{"compound": "Al0.25Ga0.75N capped with SiO2 on its polar surfaces", "system": "Ga dangling bond (backed by three N) (charge +1; 0.7 Å into the Al0.25Ga0.75N from the interface at the metal face (0001) of Al0.25Ga0.75N; nearest its centre are Ga at 0.0 Å, N at 1.9 Å and N at 1.9 Å) in a stack", "method": "PBEsol on HSE06 geometries", "remark": "atoms' shifts narrowly missed their lab check; one small model of the interface", "defect-induced initial-state Ga 2p CLS of a single atom at 0.0 Å from the centre of the defect [eV]": 1.35, "initial-state ΔBE(N 1s) due to the defect (single atom, lower ΔBE of 2 site types 1.9 Å from defect center) [eV]": 0.43, "defect-induced ΔEB(N 1s) (initial state, one atom 1.9 Å from the defect center, higher of 2 distinct values there) [eV]": 0.70, "defect-induced initial-state N 1s CLS of a single atom at 2.0 Å from the centre of the defect [eV]": 0.97, "defect-induced initial-state O 1s CLS of a single atom at 2.1 Å from the centre of the defect [eV]": 1.77, "defect-induced initial-state Ga 2p CLS of a single atom at 2.9 Å from the centre of the defect [eV]": 1.07}
{"compound": "amorphous Al2O3 on amorphous In3GaZn2O8", "system": "In vacancy with added 2 H (charge +1; 1.5 Å into the amorphous In3GaZn2O8 from the interface; nearest its centre are Zn at 1.3 Å, O at 1.3 Å and H at 1.6 Å) in a stack", "method": "PBEsol on HSE06 geometries", "remark": "atoms' shifts narrowly missed their lab check; one small model of the interface; includes a wider rearrangement of the stack", "defect-induced initial-state Ga 2p CLS of a single atom at 5.7 Å from the centre of the defect [eV]": 0.18}
{"compound": "SiO2 on the polar faces of GaN", "system": "O vacancy (charge +2; 1.3 Å into the amorphous SiO2 from the interface at the N face (000-1) of GaN; nearest its centre are O at 1.8 Å, Si at 2.1 Å and O at 2.2 Å) in a stack", "method": "PBEsol on HSE06 geometries", "remark": "atoms' shifts narrowly missed their lab check; one small model of the interface; includes a wider rearrangement of the stack", "defect-induced initial-state Ga 2p CLS of a single atom at 3.2 Å from the centre of the defect [eV]": 0.73, "defect-induced initial-state Ga 2p CLS of a single atom at 3.3 Å from the centre of the defect [eV]": 0.90, "defect-induced initial-state Ga 2p CLS of a single atom at 3.4 Å from the centre of the defect [eV]": 1.75, "defect-induced initial-state O 1s CLS of a single atom at 3.6 Å from the centre of the defect [eV]": 0.79, "defect-induced initial-state Ga 2p CLS of a single atom at 3.6 Å from the centre of the defect [eV]": 0.91}
{"compound": "Al0.25Ga0.75N grown pseudomorphically on GaN(0001)", "system": "N vacancy with added F (charge +2; 1.6 Å into the GaN from the interface at the Ga face (0001) of GaN; nearest its centre are F at 0.0 Å, Ga at 2.2 Å and Ga at 2.2 Å) in a stack", "method": "PBEsol on HSE06 geometries", "remark": "atoms' shifts narrowly missed their lab check; one small model of the interface; the alloy is an ordered stand-in", "initial-state ΔBE(Ga 2p) due to the defect (avg. of 3 atoms, 2.2 Å from defect center) [eV]": 1.39, "defect-induced initial-state Ga 2p CLS of a single atom at 2.4 Å from the centre of the defect [eV]": 1.39, "defect-induced initial-state N 1s CLS of a single atom at 3.1 Å from the centre of the defect [eV]": 0.86, "average initial-state N 1s BE shift due to the defect for the 9 atoms in the lower-valued of 2 groups 3.2 Å from its center [eV]": 0.85, "defect-induced ΔEB(N 1s) (initial state, one atom 3.2 Å from the defect center, higher of 2 distinct values there) [eV]": 0.90, "defect-induced initial-state Ga 2p CLS of a single atom at 3.2 Å from the centre of the defect [eV]": 0.77}